DFT results

Formula; Symmetry; Functional; Remark; Result
Al2RuPd; Fm-3m, cubic; r2SCAN-L; -; computed band gap 0.00 eV
VIrPb; F-43m; LDA; -; computed band gap 0.33 eV
Cd2Hg2SSeTe2; Cmm2, orthorhombic; optB88-vdW; without LO-TO splitting; top optical phonon 234 cm⁻¹
CsScCdCl6; P312, trigonal; evGW0@r2SCAN; -; computed band gap 7.63 eV
CdSnO3; R3c; PBEsol; -; energy of formation -1.48 eV per atom
Sr2LaRuO6; P-1, triclinic; HSE06; not the ground state; net moment 0.30 μB per atom
Mg2Sc2Cu3Zn; P-4m2, tetragonal; rev-vdW-DF2; -; energy of formation -0.26 eV per atom
ZrIrCoAl; F-43m, cubic; HSE06; without LO-TO splitting; top optical phonon 280 cm⁻¹
Li2SrGeSe2S2; Fmm2, orthorhombic; AM05; -; mean electron mass 0.41 electron masses
Ga2GeSe; I-42d, tetragonal; HISS; -; bulk modulus 65 GPa
Hg3HfTi2N6; C2/m, monoclinic; r2SCAN; -; energy of formation -0.65 eV per atom
Sc3InGaN5; Imm2, orthorhombic; HSE06; -; computed smallest direct gap 2.298 eV